First-principles data

crystal, symmetry, system, functional, remark, result
HfV2N, "P4/nmm, No. 129", -, PBEsol, doubtful: the cell is unstable against strain in DFT, elastic stiffness constant C44 30.08 GPa; VRH Poisson's ratio 0.355; polycrystalline longitudinal sound velocity 5.768 km/s; S-wave velocity of the polycrystalline material 2.732 km/s; Debye temperature derived from elastic moduli 394.3 K
Rh8Li3ZnGe4, "I4/mmm, No. 139", -, MACE-MPA-0 (machine-learned potential), -, elastic stiffness constant C44 63.84 GPa; VRH Poisson's ratio 0.294; polycrystalline longitudinal sound velocity 4.910 km/s; S-wave velocity of the polycrystalline material 2.652 km/s; Debye temperature derived from elastic moduli 371.3 K
ordered HfIrCoGa0.5Al0.5, "P-4m2, No. 115", -, PET-OMat-S (machine-learned potential), -, elastic stiffness constant C44 88.54 GPa; VRH Poisson's ratio 0.356; polycrystalline longitudinal sound velocity 4.499 km/s; S-wave velocity of the polycrystalline material 2.126 km/s; Debye temperature derived from elastic moduli 288.7 K
HfZr2Mg3, "I4/mmm, No. 139", -, PET-OMAD-S (machine-learned potential), -, elastic stiffness constant C44 68.22 GPa; VRH Poisson's ratio 0.310; polycrystalline longitudinal sound velocity 4.412 km/s; S-wave velocity of the polycrystalline material 2.313 km/s; Debye temperature derived from elastic moduli 279.5 K
USi3, Pm-3m, -, HSE06, -, elastic stiffness constant C44 102.7 GPa; VRH Poisson's ratio 0.243; polycrystalline longitudinal sound velocity 5.660 km/s; S-wave velocity of the polycrystalline material 3.297 km/s; Debye temperature derived from elastic moduli 433.7 K
ScIr2Cd, "Fm-3m, No. 225", -, LDA, -, elastic stiffness constant C44 117.6 GPa; VRH Poisson's ratio 0.344; polycrystalline longitudinal sound velocity 4.646 km/s; S-wave velocity of the polycrystalline material 2.266 km/s; Debye temperature derived from elastic moduli 302.1 K
CaPbTeO6, P312, on the lattice of SrPbTeO6, MACE-MPA-0 (machine-learned potential), -, elastic stiffness constant C44 15.44 GPa; VRH Poisson's ratio 0.295; polycrystalline longitudinal sound velocity 4.199 km/s; S-wave velocity of the polycrystalline material 2.263 km/s; Debye temperature derived from elastic moduli 298.3 K
Y2SSe2, R3m, -, SevenNet-l3i5+D3(BJ) (machine-learned potential), -, elastic stiffness constant C44 9.13 GPa; VRH Poisson's ratio 0.319
Ca4ZnPb2, "R-3m, No. 166", -, PBEsol, -, elastic stiffness constant C44 22.52 GPa; VRH Poisson's ratio 0.214; polycrystalline longitudinal sound velocity 3.606 km/s; S-wave velocity of the polycrystalline material 2.175 km/s; Debye temperature derived from elastic moduli 229.4 K
ordered IrGa0.2Al0.8, "P4/mmm, No. 123", -, PET-OMat-S (machine-learned potential), -, elastic stiffness constant C44 112.6 GPa; VRH Poisson's ratio 0.326; polycrystalline longitudinal sound velocity 4.992 km/s; S-wave velocity of the polycrystalline material 2.536 km/s; Debye temperature derived from elastic moduli 352.6 K
CdHgZnSe3, P3m1, -, PBEsol, -, elastic stiffness constant C44 15.49 GPa; VRH Poisson's ratio 0.356; polycrystalline longitudinal sound velocity 3.472 km/s; S-wave velocity of the polycrystalline material 1.639 km/s; Debye temperature derived from elastic moduli 184.3 K
Zr5Zn, "P4/mmm, No. 123", -, MACE-MPA-0 (machine-learned potential), -, elastic stiffness constant C44 53.68 GPa; VRH Poisson's ratio 0.372; polycrystalline longitudinal sound velocity 4.345 km/s; S-wave velocity of the polycrystalline material 1.960 km/s; Debye temperature derived from elastic moduli 235.6 K
LiFeHfZrO6, R3, -, PET-OMat-S (machine-learned potential), -, elastic stiffness constant C44 56.05 GPa; VRH Poisson's ratio 0.304; polycrystalline longitudinal sound velocity 5.853 km/s; S-wave velocity of the polycrystalline material 3.107 km/s; Debye temperature derived from elastic moduli 455.3 K
K2NiF4-type dicalcium silicate, -, -, MACE-MPA-0 (machine-learned potential), -, elastic stiffness constant C44 113.5 GPa; VRH Poisson's ratio 0.222; polycrystalline longitudinal sound velocity 8.960 km/s; S-wave velocity of the polycrystalline material 5.354 km/s; Debye temperature derived from elastic moduli 795.0 K
CoNi4Al5, "P3m1, No. 156", -, EAM (force field), doubtful: it relaxed to a cell whose proportions differ from the given one's by over 8%, elastic stiffness constant C44 30.50 GPa; VRH Poisson's ratio 0.301; polycrystalline longitudinal sound velocity 4.609 km/s; S-wave velocity of the polycrystalline material 2.459 km/s; Debye temperature derived from elastic moduli 342.0 K
ordered In0.2Ga0.4Al0.4P, "I-4m2, No. 119", -, GFN1-xTB (tight binding), -, elastic stiffness constant C44 45.98 GPa; VRH Poisson's ratio 0.286; calculated Vickers hardness (empirical relation) 5.386 GPa; polycrystalline longitudinal sound velocity 5.918 km/s; S-wave velocity of the polycrystalline material 3.241 km/s; Debye temperature derived from elastic moduli 380.3 K
Pd5CuSn4, "P4/mmm, No. 123", -, PET-OMat-S (machine-learned potential), -, elastic stiffness constant C44 5.34 GPa; VRH Poisson's ratio 0.462; polycrystalline longitudinal sound velocity 3.399 km/s; S-wave velocity of the polycrystalline material 0.903 km/s; Debye temperature derived from elastic moduli 117.3 K
CoNi5, "P-62m, No. 189", -, SevenNet-0 (machine-learned potential), -, elastic stiffness constant C44 69.13 GPa; VRH Poisson's ratio 0.333; polycrystalline longitudinal sound velocity 6.089 km/s; S-wave velocity of the polycrystalline material 3.049 km/s; Debye temperature derived from elastic moduli 459.3 K
Mn2Fe3Al, P4/mmm, -, PET-OMat-S (machine-learned potential), -, elastic stiffness constant C44 144.8 GPa; VRH Poisson's ratio 0.287; polycrystalline longitudinal sound velocity 6.769 km/s; S-wave velocity of the polycrystalline material 3.698 km/s; Debye temperature derived from elastic moduli 547.5 K
copper selenophosphate (Cu3PSe4), "I-42m, No. 121", -, vdW-DF3-opt1, -, elastic stiffness constant C44 38.73 GPa; VRH Poisson's ratio 0.336; polycrystalline longitudinal sound velocity 4.490 km/s; S-wave velocity of the polycrystalline material 2.230 km/s; Debye temperature derived from elastic moduli 273.2 K
VCo5Cu2, "I4/mmm, No. 139", -, SevenNet-0 (machine-learned potential), -, elastic stiffness constant C44 65.53 GPa; VRH Poisson's ratio 0.364; polycrystalline longitudinal sound velocity 5.212 km/s; S-wave velocity of the polycrystalline material 2.412 km/s; Debye temperature derived from elastic moduli 360.1 K
CoPtF6, "P-31c, No. 163", -, MACE-MPA-0 (machine-learned potential), -, elastic stiffness constant C44 30.78 GPa; VRH Poisson's ratio 0.278; polycrystalline longitudinal sound velocity 3.675 km/s; S-wave velocity of the polycrystalline material 2.038 km/s; Debye temperature derived from elastic moduli 287.9 K
Zr6C2N, P-31m, -, PBEsol, doubtful: the cell is unstable against strain in DFT, elastic stiffness constant C44 10.16 GPa; VRH Poisson's ratio 0.367
Cu7Ru, "Fm-3m, No. 225", -, PET-OMat-S (machine-learned potential), -, elastic stiffness constant C44 80.17 GPa; highest Γ-point phonon frequency of the simulation cell 263.1 1/cm; VRH Poisson's ratio 0.358; polycrystalline longitudinal sound velocity 4.863 km/s; S-wave velocity of the polycrystalline material 2.287 km/s; Debye temperature derived from elastic moduli 332.7 K
SrAgAl, P-62m, on the lattice of SrAgIn, PET-MAD-S 1.6 (machine-learned potential), -, elastic stiffness constant C44 28.35 GPa; VRH Poisson's ratio 0.304
Ti3Co2Cu2, "I4/mmm, No. 139", -, MACE-MPA-0 (machine-learned potential), -, elastic stiffness constant C44 88.95 GPa; VRH Poisson's ratio 0.332; polycrystalline longitudinal sound velocity 5.865 km/s; S-wave velocity of the polycrystalline material 2.941 km/s; Debye temperature derived from elastic moduli 410.3 K
Sc2MnTiO6, "R3, No. 146", -, rigid-ion Morse (force field), -, elastic stiffness constant C44 85.21 GPa; VRH Poisson's ratio 0.285; polycrystalline longitudinal sound velocity 8.362 km/s; S-wave velocity of the polycrystalline material 4.585 km/s; Debye temperature derived from elastic moduli 675.1 K
Lu3Zn4Si2, "P-62m, No. 189", -, PET-OMAD-S (machine-learned potential), -, elastic stiffness constant C44 76.58 GPa; VRH Poisson's ratio 0.241; polycrystalline longitudinal sound velocity 4.349 km/s; S-wave velocity of the polycrystalline material 2.541 km/s; Debye temperature derived from elastic moduli 323.6 K
Y2SbO2, I4/mmm, -, SevenNet-l3i5 (machine-learned potential), -, elastic stiffness constant C44 12.76 GPa; VRH Poisson's ratio 0.353; polycrystalline longitudinal sound velocity 4.449 km/s; S-wave velocity of the polycrystalline material 2.122 km/s; Debye temperature derived from elastic moduli 261.2 K
In2Al4N3P3, "P3m1, No. 156", -, PET-OMat-S (machine-learned potential), -, elastic stiffness constant C44 34.47 GPa; VRH Poisson's ratio 0.313; calculated Vickers hardness (empirical relation) 6.179 GPa; polycrystalline longitudinal sound velocity 6.267 km/s; S-wave velocity of the polycrystalline material 3.270 km/s; Debye temperature derived from elastic moduli 422.9 K
YPd2Sn2, I4/mmm, -, PET-MAD-S 1.6 (machine-learned potential), -, elastic stiffness constant C44 16.28 GPa; VRH Poisson's ratio 0.421; polycrystalline longitudinal sound velocity 3.764 km/s; S-wave velocity of the polycrystalline material 1.387 km/s; Debye temperature derived from elastic moduli 167.7 K
Co5PdNi2, "R3m, No. 160", -, EAM (force field), -, elastic stiffness constant C44 54.39 GPa; VRH Poisson's ratio 0.342; polycrystalline longitudinal sound velocity 5.269 km/s; S-wave velocity of the polycrystalline material 2.580 km/s; Debye temperature derived from elastic moduli 380.2 K